DFT results

Within a mean-field microkinetic model on RPBE//rev-vdW-DF2 (worse than guessing on published processes), thermally activated ALD of ruthenium on Ru(0001) using Ru(C5H5)(CO)2(CH3)/CH₃CH₂I/H₂ cycles (doses: 10 Pa for 2 s then 100 Pa for 10 s then 100 Pa for 10 s, with 5 s purges) (remark: this model missed its lab check; the model has no sink for the precursor's carbon, so any that stays limits growth; no growth of Ru, with solid C favoured; that may be false, as this functional puts deposition too far uphill) is found to have a net Ru deposition per ALD cycle at 200 °C of 0.00 atoms/nm², a net Ru deposition per ALD cycle at 300 °C of 0.13 atoms/nm² and a net Ru deposition per ALD cycle at 400 °C of 0.067 atoms/nm².